According to r2SCAN+D4, PtTe (platinum telluride) in R-3m, #166 has a shear modulus μ of 28 GPa and a Young's modulus of elasticity of 74 GPa.
According to r2SCAN+rVV10, Sr2AlNbO6 in Fm-3m has a shear modulus μ of 120 GPa and a Young's modulus of elasticity of 297 GPa.
At the r2SCAN+rVV10 level, Pr2N (praseodymium nitride) in R-3m, #166 shows a shear modulus μ of 18 GPa and a Young's modulus of elasticity of 50 GPa.
At the r²SCAN level, CuInOS in C2/m shows a shear modulus μ of 21 GPa and a Young's modulus of elasticity of 60 GPa.